Calculated properties

When Ta_Ru at the Σ3 (112)[1-10] STGB in CsCl-type RuAl (most stable site, one solute atom per 0.87 nm²) is calculated with r2SCAN (remark: the host has moments that may be an artifact), the distance between the tantalum solute and its closest ruthenium neighbor is 2.45 Å, the distance between the tantalum solute and its closest aluminum neighbor is 2.67 Å, the net Bader charge of the Ta solute is 0.85 e and the volume of the Voronoi polyhedron around the Ta solute is 14.7 Å^3.

When Ta at the Σ7 (0001) twist boundary in hexagonal close-packed Ru (most stable site, one solute atom per 1.33 nm²) is calculated with r2SCAN, the distance between the tantalum solute and its closest ruthenium neighbor is 2.60 Å, the net Bader charge of the Ta solute is 1.38 e and the volume of the Voronoi polyhedron around the Ta solute is 14.5 Å^3.